First-principles data

compound	space group	theory	result
Ga7CdBa2	P-4m2	DFT-r2SCAN	occupation n_5p per Ba atom 5.9; centroid of the occupied Ba 5p PDOS (EF = 0) -13.62 eV; occupation n_4d per Cd atom 9.9; centroid of the occupied Cd 4d PDOS (EF = 0) -9.18 eV; occupation n_4s per Ga atom 1.2; centroid of the occupied Ga 4s PDOS (EF = 0) -6.29 eV
GaCr3C	Pm-3m	DFT-r2SCAN	occupation n_3d per Cr atom 5.0; centroid of the occupied Cr 3d PDOS (EF = 0) -2.34 eV; occupation n_4s per Ga atom 1.2; centroid of the occupied Ga 4s PDOS (EF = 0) -7.31 eV; occupation n_4p per Ga atom 2.4; centroid of the occupied Ga 4p PDOS (EF = 0) -3.06 eV
Sn2Ga3ZnY3	P-62m	DFT-r2SCAN	occupation n_4d per Y atom 2.2; centroid of the occupied Y 4d PDOS (EF = 0) -2.47 eV; occupation n_3d per Zn atom 9.9; centroid of the occupied Zn 3d PDOS (EF = 0) -8.06 eV; occupation n_4s per Ga atom 1.2; centroid of the occupied Ga 4s PDOS (EF = 0) -6.47 eV
NiMn3As4	P2/m	DFT-r2SCAN	occupation n_4p per As atom 3.9; centroid of the occupied As 4p PDOS (EF = 0) -3.78 eV
C4H14Br4N2Sn	P2_1/c	r²SCAN+rVV10	occupation n_5p per Sn atom 1.3; barycentre of the filled part of the Sn 5p band referenced to the valence band edge Ev -2.95 eV; occupation n_2p per C atom 3.2; barycentre of the filled part of the C 2p band referenced to the valence band edge Ev -4.62 eV; occupation n_4p per Br atom 5.4; barycentre of the filled part of the Br 4p band referenced to the valence band edge Ev -1.05 eV
PaLa2K2Se6	C2/m	r²SCAN+rVV10	occupation n_5f per Pa atom 1.8; barycentre of the filled part of the Pa 5f band referenced to the valence band edge Ev -1.02 eV; occupation n_4p per Se atom 4.7; barycentre of the filled part of the Se 4p band referenced to the valence band edge Ev -2.88 eV
BiCdPuO6	P-31c	r²SCAN+U	occupation n_6s per Bi atom 1.8; barycentre of the filled part of the Bi 6s band referenced to the valence band edge Ev -7.42 eV; occupation n_6p per Bi atom 1.2; barycentre of the filled part of the Bi 6p band referenced to the valence band edge Ev -3.68 eV; occupation n_4d per Cd atom 9.9; barycentre of the filled part of the Cd 4d band referenced to the valence band edge Ev -6.71 eV
Cu2CaGe2	P4/nmm	DFT-r2SCAN	occupation n_3d per Cu atom 9.7; centroid of the occupied Cu 3d PDOS (EF = 0) -3.46 eV; occupation n_4s per Ge atom 1.6; centroid of the occupied Ge 4s PDOS (EF = 0) -8.60 eV; occupation n_4p per Ge atom 3.4; centroid of the occupied Ge 4p PDOS (EF = 0) -3.04 eV